DFT results

At the r²SCAN level, Cu2GeS3 (space group #44) shows a net magnetic moment of 0.00 μB/atom.